Simulation summary

a single adatom of Pt at a step of type A (square microfacet) on Hf(0001) was studied in RPBE (remark: the same calculation in r2SCAN+rVV10 missed its lab check on metal adatoms; the program warned about an electronic state; the slab's magnetism may be an artefact), where its adatom binding energy at the foot of the step, relative to the free atom (negative if bound) equals -7.273 eV.
An O vacancy with one H 2.3 Å away (charge 0; as H on metal; the missing O was bonded to 2 In and 1 Ga; the metals nearest to the vacant site are Ga at 1.6 Å, In at 1.9 Å, In at 3.3 Å, In at 3.4 Å and Ga at 3.6 Å) in amorphous In-Ga-Zn oxide (In:Ga:Zn = 2:3:1) was studied in LAK on r2SCAN geometries (remark: not checked against measurements; a learned potential made the glass; this form is never the stable one in HSE06), where its In, Ga and H hyperfine-induced ESR width (SD of the full spectrum about its centre) equals 194.2 mT, its rms EPR linewidth ΔB_rms (whole pattern, In, Ga and H hyperfine structure, top-contributing nucleus left out) equals 38.8 mT and its spin participation ratio (as a fraction of a cell of about 170 atoms) equals 0.045.
Rh on As's site in monoclinic As2Se3 (P21/c) (on the 4e site with 3 Se neighbours at a mean 2.42 Å) was studied in r2SCAN+rVV10 (remark: the spin is unsure), where its m_loc(Rh), q = -3, PAW-sphere projection equals 0.32 μB.
Within ωB97X-D3(BJ), the reactant complex of the gas-phase protolysis Sc(CH3O)2Br + CH3OH → Sc(CH3O)3 + HBr (singlet) is found to have an entropy difference ΔS vs. free reactants (298 K, 1 bar) of -145.6 J/(mol K) and a Hirshfeld charge of the first reactant fragment of -0.25 e.
Within r²SCAN, a Ga atom (bonded to 5 O; to 4 O without the defect; 2.53 Å from the defect) at interstitial H (charge -1; as a hydroxyl; nearest metals Zn at 2.4 Å, Ga at 2.5 Å, Zn at 2.6 Å, Ga at 2.6 Å and In at 3.1 Å) in amorphous oxide with a metal composition of In:Ga:Zn = 1:4:1 (remark: not checked against measurements; a learned potential made the glass; metals trap two of the electrons, and in HSE06 such forms are almost never as stable as charge +1; includes a lasting rearrangement of the glass; without the cell's charged background, about 0.2 eV higher per unit of positive charge; with the core hole its sign may differ) is found to have an initial-state contribution to the Ga 1s binding energy shift from the average over Ga atoms in the defect-free film of -0.03 eV and a change in the atom's initial-state Ga 1s binding energy on introducing the defect of -0.19 eV.
the gas-phase dissociative ionization e⁻ + SiMe2F(NHSiMe3) → SiMeF(NHSiMe3) + CH3⁺ + 2 e⁻ was studied in CCSD(T)//ωB97X-D3(BJ) (remark: not checked against measurements), where its thermodynamic threshold energy at 0 K equals 13.89 eV.
An N atom (in H3N2; bonded to H and N, and to Ti of the surface) of the adsorbed product of the step N2H4 → NHNH2* + H* (N2H4 dissociates at a bond to H) on clean TiN(100) (adsorbate coverage of 0.86 per nm²) was studied in r2SCAN on r2SCAN+rVV10 geometries (remark: the program warned about the relaxation's electronic state; the product may have lower forms), where its N Bader charge (ground state) equals -0.85 e, its net Bader charge of the core-ionized nitrogen atom, core-hole charge included equals -0.88 e and its adsorbate Bader electron gain in the core-hole state (overstates charge transfer) equals 0.50.
A Zn atom (bonded to 4 O; 3.58 Å from the defect) at interstitial H (charge +1; as a hydroxyl; nearest metals Zn at 2.4 Å, Zn at 2.6 Å, Zn at 2.8 Å, Ga at 2.9 Å and In at 3.0 Å) in amorphous oxide with a metal composition of In:Ga:Zn = 1:1:2 was studied in r²SCAN (remark: not checked against measurements; a learned potential made the glass; includes a lasting rearrangement of the glass; without the cell's charged background, about 0.2 eV higher per unit of positive charge; with the core hole its sign may differ), where its initial-state contribution to the Zn 1s binding energy shift from the average over Zn atoms in the defect-free film equals 0.08 eV and its change in the atom's initial-state Zn 1s binding energy on introducing the defect equals -0.43 eV.